First-principles data

We ran HSE06+D3 on BrCN (Pmmn, orthorhombic) (at 2 GPa) and found that its lowest optical phonon at the zone centre (negative if imaginary) is 63.04 cm⁻¹.
We ran hybrid DFT (HSE06) on C4CdN4PbS4 (C2, monoclinic) and found that its lowest optical phonon at the zone centre (negative if imaginary) is 40.91 cm⁻¹.
We ran DFT (PBEsol) on AsAu2CuSe4 (I-42m, tetragonal) and found that its lowest optical phonon at the zone centre (negative if imaginary) is 23.80 cm⁻¹.
When AuCa3Ru2 (P4/mmm, tetragonal) is calculated with MACE-MPA-0 (machine-learned potential), the lowest optical phonon at the zone centre (negative if imaginary) is 49.24 cm⁻¹.
When ordered Ni2Si0.5Ge0.5 (Imma, orthorhombic) is calculated with DFT (r2SCAN), the lowest optical phonon at the zone centre (negative if imaginary) is 73.88 cm⁻¹.
We ran HSE12 on AlGaS2Se (Cm, monoclinic) (+0.5% biaxial strain in the (100) plane) and found that its lowest optical phonon at the zone centre (negative if imaginary) is 90.88 cm⁻¹.
We ran DFT (PBEsol) on Hg2MgS5SeZn3 (Cm, monoclinic) and found that its lowest optical phonon at the zone centre (negative if imaginary) is 18.66 cm⁻¹.
We ran DFT (PBEsol) on CdKP (P-6m2, hexagonal) and found that its lowest optical phonon at the zone centre (negative if imaginary) is 91.82 cm⁻¹.